NbV3CN3 (P3m1) by OFR2 → net spin moment 0.23 μB per atom
CrB-type MnB, (001) biaxial strain, ε∥ = +3%, ε⊥ = 0 by HISS → DOS within ~0.2 eV of EF 0.237 states/eV per atom, spin polarization near EF -23.03 %, largest atomic spin magnetic moment 3.090 Bohr magnetons
La₃AuGa₅ (P6̄2m) by PBEsol → atomic volume 22.4 A^3/atom
Sr₃Bi₂S₄Te₂ (R3̄m) by rVV10 → effective mass of electrons 0.19 mₑ
BaPbSn₂O₆ (Amm2), -1% equibiaxial strain in (001) by PBEsol → atomic volume 13.7 A^3/atom
Fe₂Rh₂Pd₃ (R3m) by MACE-MPA-0 (machine-learned potential) → incompressibility 176 GPa
V₁₂Sn₂SiGe (Fm3̄), cell parameters taken from V₁₂Mo₂SiGe by PBEsol → theoretical bandgap energy 0.00 eV
α-AgGaO2 (R-3m), +1.6% uniaxial strain along [0001] by TASK → effective mass of electrons 0.37 mₑ
C₂₄H₁₂B₂N₄S₄ (P1̄) by rVV10 (remark: without LO-TO splitting) → highest Γ-point phonon frequency 3128 1/cm
BaRh₃Zn₂ (P6/mmm), (0001) biaxial strain, ε∥ = -3.6%, ε⊥ = 0 by LDA → E_strained − E_unstrained 48.02 meV per atom, mean biaxial stress (tension positive) -13.51 GPa
Cs₂PtSb₂ (Cmcm) by MACE-MPA-0 (machine-learned potential) → atomic volume 41.1 A^3/atom
MnPd (P4/mmm) by PBEsol+SOC (remark: not the ground state; doubtful: the k-mesh, or the interpolation on it, may be too coarse) → DOS within ~0.2 eV of EF 0.499 states/eV per atom
CO₂ phase III by r²SCAN+rVV10 (remark: doubtful: it includes the strain energy of another functional's geometry) → energy difference ΔE with respect to the Pa3̄ phase 8.22 meV per atom
In₄Bi (P3̄m1) by PBEsol → atomic volume 27.0 A^3/atom
FeAl₅ (P6̄2m), FM spin arrangement by rMS-RPBEl → atomic volume 14.5 A^3/atom
UFe2Si2 (I4/mmm), +0.75% biaxial strain in the (001) plane by LDA → atomic volume 13.8 A^3/atom
Ca2Si3O8 (C2/m), +0.5% biaxial strain in the (001) plane by HSE06 → unit-cell parameter a 11.06 angstrom, unit-cell edge length b 5.608 angstrom, unit cell dimension c 4.656 angstrom, density 3.576 g/cm³, mean NN distance 1.834 angstrom, smallest first-neighbour distance of calcium 2.251 angstrom
Ba₂RuPbS₆ (P4/mmm), at p = 1 GPa by PBEsol → DOS within ~0.2 eV of EF 0.559 states/eV per atom, largest atomic spin magnetic moment 1.714 Bohr magnetons
TiV₂Cu (P4mm), cell parameters taken from TiNb₂Cu by PBEsol → DOS within ~0.2 eV of EF 1.388 states/eV per atom, ⟨vF⟩ 2.063 10⁵ m/s
In2B3N3P2 (I-4m2) by r2SCAN → atomic volume 13.1 A^3/atom
CaCdV2O7 (C2) by PBEsol → Debye temperature (elastic) 373.3 K
chalcopyrite MgGeAs₂ by WC → effective mass of electrons 0.05 mₑ
UCoAl4 (P-62m), +1% uniaxial strain along [0001] by r2SCAN (remark: doubtful) → DOS within ~0.4 eV of EF 0.609 states/eV per atom, spin polarization near EF 29.20 %, largest atomic spin magnetic moment 2.001 Bohr magnetons, E_strained − E_unstrained 0.826 meV per atom, uniaxial stress σ (positive in tension) 1.683 GPa
TaMo₃Ru₁₀Co₂ (I4/mmm) by PET-MAD-S 1.6 (machine-learned potential) → atomic volume 13.7 A^3/atom
Ag4SnSiS2Te4 (Cm), +1.2% uniaxial strain along [010] by sX-LDA → theoretical minimum vertical band gap 0.867 eV
LiOsCl₆ (R3̄) by WC → largest atomic spin magnetic moment 1.702 Bohr magnetons
SrPbZn₂Cl₈ (I4̄) by PET-OMat-S (machine-learned potential) → incompressibility 33 GPa
TiWRuCo₃ (R3m) by PBEsol → ΔEf -0.09 eV per atom
Zr5PbSe8 (C2/m) by r²SCAN+rVV10 → density 6.511 g/cm³, mean NN distance 2.721 angstrom, unit-cell parameter a 27.98 angstrom, unit-cell edge length b 3.668 angstrom, unit cell dimension c 6.458 angstrom, interaxial angle β in the conventional cell 94.84 degrees
Nb₂C (P3̄m1) by r²SCAN+D3(BJ)-ATM (remark: doubtful) → ⟨vF⟩ 3.237 10⁵ m/s
PdNi₂AuIn₆ (Pm) by r2SCAN → atomic volume 19.4 A^3/atom
Rh₇Ag (Fm3̄m), -2.4% equibiaxial strain in (001) by HSEsol → atomic volume 13.3 A^3/atom